First-principles data

Calculations on cubic In$_3$GaO$_6$ in Ia$\bar{3}$ with G₀W₀@r2SCAN (with r2SCAN's spin-orbit coupling added) yield a computed minimum direct band gap (G0W0+SOC) of 3.14 eV and a smallest vertical gap minus band gap by single-shot GW including spin-orbit effects of 0.07 eV.
With G₀W₀@r2SCAN (with r2SCAN's spin-orbit coupling added), we obtain for tetragonal Mg$_3$HgTe$_4$ in I$\bar{4}$2m a computed minimum direct band gap (G0W0+SOC) of 2.59 eV and a smallest vertical gap minus band gap by single-shot GW including spin-orbit effects of 0.00 eV.
With G₀W₀@r2SCAN (with r2SCAN's spin-orbit coupling added), we obtain for hexagonal InAl$_2$N$_3$ in P6$_3$mc a computed minimum direct band gap (G0W0+SOC) of 2.78 eV and a smallest vertical gap minus band gap by single-shot GW including spin-orbit effects of 0.00 eV.
Calculations on hexagonal ZnSe in P6$_3$mc with G₀W₀@r2SCAN (with r2SCAN's spin-orbit coupling added) yield a computed minimum direct band gap (G0W0+SOC) of 2.65 eV and a smallest vertical gap minus band gap by single-shot GW including spin-orbit effects of 0.00 eV.
With G₀W₀@r2SCAN, we obtain for KNaSiF6 in Pnma a computed minimum direct band gap (G0W0+SOC) of 12.91 eV and a smallest vertical gap minus band gap by single-shot GW including spin-orbit effects of 0.00 eV.
With G₀W₀@r2SCAN (with r2SCAN's spin-orbit coupling added), we obtain for monoclinic GeSiS$_3$ in P2$_1$/c a computed minimum direct band gap (G0W0+SOC) of 3.32 eV and a smallest vertical gap minus band gap by single-shot GW including spin-orbit effects of 0.02 eV.
With G₀W₀@r2SCAN (with r2SCAN's spin-orbit coupling added), we obtain for rhombohedral Sn$_2$NbAsP$_6$O$_{24}$ in R3 a computed minimum direct band gap (G0W0+SOC) of 6.18 eV and a smallest vertical gap minus band gap by single-shot GW including spin-orbit effects of 0.06 eV.
With G₀W₀@r2SCAN, we obtain for monoclinic Li$_2$C$_2$O$_4$ in P2$_1$/c a computed minimum direct band gap (G0W0+SOC) of 7.36 eV and a smallest vertical gap minus band gap by single-shot GW including spin-orbit effects of 0.15 eV.
With G₀W₀@r2SCAN (with r2SCAN's spin-orbit coupling added), we obtain for tetragonal HgIn$_2$Se$_4$ in I$\bar{4}$ a computed minimum direct band gap (G0W0+SOC) of 1.51 eV and a smallest vertical gap minus band gap by single-shot GW including spin-orbit effects of 0.00 eV.
With G₀W₀@r2SCAN (with r2SCAN's spin-orbit coupling added), we obtain for orthorhombic SbAsSe$_3$ in Pnma a computed minimum direct band gap (G0W0+SOC) of 0.98 eV and a smallest vertical gap minus band gap by single-shot GW including spin-orbit effects of 0.01 eV.
With G₀W₀@r2SCAN (with r2SCAN's spin-orbit coupling added), we obtain for orthorhombic BiVO$_4$ in Pbcn a computed minimum direct band gap (G0W0+SOC) of 3.94 eV and a smallest vertical gap minus band gap by single-shot GW including spin-orbit effects of 0.07 eV.
With G₀W₀@r2SCAN (with r2SCAN's spin-orbit coupling added), we obtain for β-AgVO$_3$ in Cm a computed minimum direct band gap (G0W0+SOC) of 2.75 eV and a smallest vertical gap minus band gap by single-shot GW including spin-orbit effects of 0.03 eV.
With G₀W₀@r2SCAN (with r2SCAN's spin-orbit coupling added), we obtain for tetragonal Cd$_3$ZnTe$_4$ in I$\bar{4}$2m a computed minimum direct band gap (G0W0+SOC) of 1.72 eV and a smallest vertical gap minus band gap by single-shot GW including spin-orbit effects of 0.00 eV.
With G₀W₀@r2SCAN (with r2SCAN's spin-orbit coupling added), we obtain for tetragonal SrLa$_2$Te$_4$ in I$\bar{4}$2d a computed minimum direct band gap (G0W0+SOC) of 2.03 eV and a smallest vertical gap minus band gap by single-shot GW including spin-orbit effects of 0.00 eV.
With G₀W₀@r2SCAN (with r2SCAN's spin-orbit coupling added), we obtain for rhombohedral CdAlSbSe in R3m a computed minimum direct band gap (G0W0+SOC) of 1.38 eV and a smallest vertical gap minus band gap by single-shot GW including spin-orbit effects of 0.00 eV.
With G₀W₀@r2SCAN (with r2SCAN's spin-orbit coupling added), we obtain for tetragonal Pb$_2$IBrF$_2$ in P4/nmm a computed minimum direct band gap (G0W0+SOC) of 3.20 eV and a smallest vertical gap minus band gap by single-shot GW including spin-orbit effects of 0.00 eV.